Computed values

Cl$_2$CoH$_4$O$_2$ (C2/m), Ni atom occupying a Co lattice site, on 1 of 4 sublattice sites by DFT-PBEsol → substitutional energy -0.1 eV
H$_2$MgMoO$_5$ (P-1) by DFT (r2SCAN) (remark: doubtful: it includes the strain energy of another functional's geometry) → formation energy -2.1 eV/atom